DFT results

- unsupported (010) thin film of brookite-phase TiO2 with 5 cation layers, indexed on a 9.2 × 5.4 × 5.1 Å cell, bare: one-shot HSE06 on r2SCAN+rVV10 orbitals and geometries (remark: not checked against measurements) surface energy per unit area (mean of both faces) 0.91 J/m²
- (2×1)-reconstructed Si(100) carrying one H on every dimer atom, etch step (*Si)2(*SiH)SiF + H2O(g) → (*Si)(*SiH)SiF(OH) + *SiH (H2O breaking the Si-Si back bond), 1.18 nm² cell: RPBE//r2SCAN+rVV10 (remark: r2SCAN+rVV10 missed its lab check on barriers) ΔE‡ relative to the adsorbed state 1.49 eV, relative energy of the transition state, with the separated reactants as zero 1.54 eV, reverse activation energy 1.41 eV, largest cumulative energy rise between any state and a later one on the reaction pathway 1.54 eV
- amorphous In-Ga-Zn oxide (In:Ga:Zn = 1:2:1), nearest metal to an H on metal at interstitial H (charge -1): HSE06 ΔSCF on r2SCAN geometries (remark: not checked against measurements; a learned potential made the glass; without the cell's charged background, about 0.2 eV higher per unit of positive charge; most sites include a lasting rearrangement of the glass; most sites probably have a lower form) site-averaged Ga 2p CLS (5 Ga sites, site BE minus mean Ga BE in the defect-free film) -0.43 eV, minimum Ga 2p core-level binding-energy shift over 5 Ga sites (relative to the Ga mean in the defect-free film) -0.67 eV, Ga 2p core-level shift (CLS) from the mean Ga 2p BE of the defect-free film, maximum across the 5 sites that are Ga 0.13 eV, site-averaged Zn 2p CLS (8 Zn sites, site BE minus mean Zn BE in the defect-free film) -0.07 eV, minimum Zn 2p core-level binding-energy shift over 8 Zn sites (relative to the Zn mean in the defect-free film) -0.52 eV, Zn 2p core-level shift (CLS) from the mean Zn 2p BE of the defect-free film, maximum across the 8 sites that are Zn 0.28 eV
- Mo (Im-3m, #229), exchange of a solute Al atom with a neighboring Mo vacancy, 2.73 Å jump with fractional vector 0.5, 0.5, 0.5: RPBE (remark: not checked against measurements) energy barrier Eb 0.61 eV
- hydroxylated m-ZrO2(-111) with 4.5 bridging OH/nm², butanethiol adsorbed, 1.33 nm² cell, gas at 10 Pa: transition-state theory on ωB97M-V//r2SCAN+rVV10 (remark: not checked against measurements; includes a rearrangement of the surface) log10 θ_mol,eq (fractional, non-reactive) at 250 °C -3.6
- rearranged hydroxylated (OH-terminated) hexagonal La2O3(0001) surface at an adsorbed HCl coverage of 1.7 nm⁻², removal of one surface atom as H2O(g), 1.20 nm² cell: HSE06//r2SCAN+rVV10 (remark: not checked against measurements; a rebuilt layer, which a real surface needn't reach; an upper bound) ΔE_rem (minimum over sites found, any ligands supplied by the surface) 1.34 eV
- reaction 3 Mo(PF3)6(g) + 2 SiH2I2(g) → Mo3Si(s) + SiI4(g) + 18 PF3(g) + 2 H2(g): ωB97M-V with measured sublimation enthalpies and rev-vdW-DF2's formation energy of the solid (remark: this method missed its lab check) heat of reaction at 298 K (ΔH) 5.33 eV
- gas-phase electron-impact dissociative ionization CrO2Cl(NH2) + e⁻ → Cl⁺ + CrO2(NH2) + 2e⁻: CCSD(T)//ωB97X-D3(BJ) (remark: not checked against measurements; some of this molecule's thresholds have a large triples correction; spin-contaminated) 0 K thermochemical limit for the reaction 16.30 eV
- bare W(110) versus amorphous Si3N4 with 4.3 NH2 and 4.3 NH per nm², initial uptake of dicarbonyl(methylcyclopentadienyl)(nitrosyl)molybdenum after the inhibitor bis(dimethylamino)dimethylsilane (100 Pa; a full layer wherever it stays), precursor at 10 Pa: transition-state theory on r2SCAN+rVV10 (no better than guessing on published processes) (remark: this method missed its lab check on sticking probabilities; first steps on ideal surfaces, not a film's selectivity; one patch of a glass that a learned potential made; the slab has a lower form; this approach missed its lab check on selectivity; uptake on W(110) is rough) log10 of the uptake rate ratio of W(110) to Si3N4 at 150 °C 10.8, log10 of the uptake rate ratio of W(110) to Si3N4 at 250 °C 8.2, log10 of the uptake rate ratio of W(110) to Si3N4 at 350 °C 6.3
- single Li atom on freestanding monolayer 1H-TaS2 with an O_S substitutional defect in the upper face, where it lands from above: rev-vdW-DF2 (remark: the same calculation in r2SCAN+rVV10 missed its lab check) vertical displacement from the sheet midplane, upward positive 2.60 Å
- InGaZnO4 (amorphous), H atom (of a hydroxyl; nearest O at 0.982 and 1.84 Å; its O has Ga at 1.92 Å (which has 4 O), In at 2.21 Å (6 O), Zn at 2.29 Å (5 O)) at interstitial H (charge +1; as a hydroxyl; nearest metals Zn at 2.2 Å, Ga at 2.3 Å, In at 2.4 Å, In at 2.6 Å and Zn at 2.7 Å): LAK on r2SCAN geometries (remark: such values missed their lab check, which had only other elements; a learned potential made the glass) ²H NMR quadrupolar coupling parameter C_Q 0.237 MHz, quadrupole asymmetry parameter η 0.07
- gaseous SiH3(NSi2H6), name: trisilylamine (TSA): ωB97X-D3(BJ) Hirshfeld partial charge on the central silicon atom 0.37 e, partial charge (Hirshfeld) per terminal H on the central Si -0.07 e, Hirshfeld charge on the disilylamido ligand -0.15 e
- β-Si3N4(0001) with 6.0 NH2 and 6.0 NH per nm², Al atom (in CH5AlN; bonded to N and C, and to 3 N of the surface) of the adsorbed product of the step N-AlMe2* + NH3 → N-AlMe(NH2)* + CH4 (earlier: AlMe3 monomer binds at N-H and loses Me as CH4), coverage 0.67 per nm²: HSE06 ΔSCF on r2SCAN+rVV10 geometries (remark: its lab check passed, but had no case like this; its calibration, in a metal, may not carry over; the product may have lower forms) Al 2p3/2 core-level binding energy (CLBE, from the surface's pre-adsorption vacuum level, aligned to one measured peak) 76.98 eV
- ruthenium adatom on Ru(0001) with preadsorbed nitrogen at an areal density of 5.9 N atoms/nm², 1.02 nm² cell: rev-vdW-DF2 nearest-neighbor distance from adsorbate Ru to surface Ru 2.59 Å
- wurtzite GaN alloyed with In at 8.33% of the cation sites, (0001) film at -3% biaxial strain, one quasi-random Ga44In4N48 cell: r2SCAN+rVV10 effective coordination number of gallium 4.0, mean bond distance of Ga to its bonded neighbours 1.920 Å, effective coordination number of indium 4.0, mean bond distance of In to its bonded neighbours 2.085 Å, effective coordination number of nitrogen 3.9, mean bond distance of N to its bonded neighbours 1.928 Å
- reaction 4/3 NiAl(s) + Al(CH3)2Cl(g) → 2/3 Ni2Al3(s) + 1/3 AlCl3(s) + 1/2 C(s) + 3/2 CH4(g): optB88-vdW//rev-vdW-DF2 (remark: this method missed its lab check, putting depositions too far uphill) reaction energy from total electronic energies -1.41 eV, ΔG at 200 °C with each gas at 1 bar -1.22 eV, ΔG at 300 °C with each gas at 1 bar -1.18 eV, ΔG at 400 °C with each gas at 1 bar -1.15 eV
- otherwise hydrogen-covered Si0.5Ge0.5(001)-(2×1) surface, epitaxially strained to the Si lattice parameter (−2.0%), reaction Ge2H6(g) → GeH3* + GeH3* (dissociative adsorption) at the two atoms of one dimer (bare Ge and bare Ge), 2.36 nm² cell: r2SCAN+rVV10 (remark: one random arrangement of the alloy) Ge-Ge distance at the transition state (a bond that the reaction forms, shorter of two) 2.78 Å, Ge-Ge distance at the transition state (a bond that the reaction forms, longer of two) 2.99 Å, transition-state interatomic distance of the Ge–Ge bond broken in the reaction 2.65 Å, lower limit of the transition-state imaginary frequency 206 cm^-1
- C2H5(ads) → CH3(ads) + CH2(ads) on NbSi2(10-12) with Si termination: harmonic transition-state theory on r2SCAN+rVV10//rev-vdW-DF2 (remark: the same calculation in rev-vdW-DF2 missed its lab check on barriers; the surface itself rearranges) log10(k1/s⁻¹), forward step, T = 200 °C -6.2, log10(k1/s⁻¹), forward step, T = 300 °C -2.8, log10(k1/s⁻¹), forward step, T = 400 °C -0.4, log10 of the reverse rate constant in s⁻¹ at 300 °C, per site at unit coverages -5.7
- surface reaction RhI2* → RhI* + I* on the Si-terminated MnP-type RhSi(011) surface (axes b < a < c): r2SCAN+rVV10//rev-vdW-DF2 (remark: this method puts whole depositions too far uphill) reaction energy for separately adsorbed reactants and products 0.34 eV
- the gas-phase ion-pair formation e⁻ + Mo(MeCp)(CO)2 → Mo(CO)2⁺ + MeCp⁻ + e⁻: PBE0-D3(BJ)//ωB97X-D3(BJ) (remark: not checked against measurements) 0 K thermochemical limit for the reaction 9.80 eV
- pristine Rh(111), Cl atom (bonded to Si, and to Rh of the surface) of intact adsorbed SiCl2, coverage 1.01 per nm²: r2SCAN ΔSCF on r2SCAN+rVV10 geometries (remark: not checked against measurements; at best metastable, as a reacted form is lower) Cl 2p3/2 binding energy shift relative to Cl bonded to Si in gas-phase SiCl2 (work function of the adsorbate-free surface added) -2.25 eV, initial-state contribution to the chlorine 2p3/2 chemical shift from chlorine bonded to silicon in SiCl2 vapour, corrected by adding the adsorbate-free substrate's work function 0.63 eV, screening term in ΔEB(Cl 2p3/2) relative to Si-bound Cl in SiCl2(g), with the adsorbate-free work function φ added to the Fermi-referenced EB -2.88 eV
- bare W(110) surface, MoOCl4 adsorbed on a full inhibitor layer of acetic acid (bound by AcOH → C2H3O2* + ½ H2; 7.4 per nm²), 1.48 nm² cell: r2SCAN+rVV10 (remark: not checked against measurements; the adsorbed precursor is ionized, so this holds only at about one per cell) adsorption energy for molecular (undissociated) adsorption, negative if favourable -2.26 eV
- gas-phase dissociative electron attachment e⁻ + Hf(EtCp)(NMe2)3 → Hf(EtCp)(NMe2)2⁻ + NMe2: PBE0-D3(BJ)//ωB97X-D3(BJ) (remark: not checked against measurements) 0 K thermochemical limit for the reaction 3.63 eV
- substitutional Ru on the Ta site in amorphous Ta50Si20N30, mean over sites: RPBE on r2SCAN geometries (remark: not checked against measurements; a learned potential made the glass) substitution energy with bulk Ru and bulk Ta as reference states 0.73 eV